Simulation summary

Within r2SCAN meta-GGA, Pd2Pt2Au3 [C2/m] is found to have an imaginary part of the dielectric constant due to interband transitions at 0.5 eV of 127, an imaginary part of the dielectric constant due to interband transitions at 0.75 eV of 68, an imaginary part of the dielectric constant due to interband transitions at 1 eV of 46, an imaginary part of the dielectric constant due to interband transitions at 1.25 eV of 35, an imaginary part of the dielectric constant due to interband transitions at 1.5 eV of 26 and an imaginary part of the dielectric constant due to interband transitions at 2 eV of 18.
Within r2SCAN meta-GGA, Ni₆Sn₂B [Fm3̄m] (remark: metallic, and in good metals electrons carry most of the heat) is found to have a PBEsol Wiedemann-Franz electronic thermal conductivity κel at 300 K of 46 W/m-K, a bulk modulus divided by modulus of rigidity of 3.49, a P-wave velocity VP of 5.24 km s⁻¹, a transverse sound velocity of 2.38 km s⁻¹, a mean sound velocity vm of 2.69 km s⁻¹, a Debye temp. of 350 K and a κ_min of 1.1 W/m-K.
BaRhGa [P4/nmm] was studied in r2SCAN+rVV10, where its Ba-site Vzz equals -3.07 ×10²¹ V/m², its quadrupole asymmetry parameter for barium equals 0.00, its absolute value of eQV_zz/h at the barium nucleus equals 17.5 MHz, its max. NQR freq. (Ba) equals 8.77 MHz, its Rh-site Vzz equals 7.36 ×10²¹ V/m² and its quadrupole asymmetry parameter for rhodium equals 0.00.
CaYb(CN₂)I₂ [Cm] was studied in r2SCAN+rVV10, where its in-plane electron effective mass equals 0.64 m₀, its electron effective mass for density of states calculations equals 1.1 m₀, its effective DOS Nc (T = 300 K) equals 2.9e+19 cm^-3, its energy separation between the two lowest conduction bands equals 0.14 eV and its energy separation between the two highest valence bands equals 0.00 eV.
Within GW (G0W0@r2SCAN), La₃BiO₆ [R3̄] is found to have a quasiparticle weight at the valence band maximum of 0.77 and a Z(CBM) of 0.81.
Within r2SCAN+rVV10 shifted to the HSE06 gap, Tl₃Sm₂BiSe₆ [C2/m] is found to have a refractive index along the b axis at 589 nm of 3.56, a refractive index n for 589 nm light polarised nearly normal to the b–c plane of 3.61 and a RI at 589 nm (5° from the c axis) of 3.71.
Within r2SCAN meta-GGA, Ba₂Sr(BO₃)₂ [R3̄m] is found to have a B–O nearest-neighbor distance of 1.38 angstrom, a Sr–O nearest-neighbor distance of 2.46 angstrom and a Ba–O nearest-neighbor distance of 2.83 angstrom.
Within r2SCAN meta-GGA, LaPd₃Si [P4mm] is found to have a Si 3p orbital occupancy per atom of 2.8 and an EF-referenced center of mass of the occupied Si 3p partial DOS of -3.71 eV.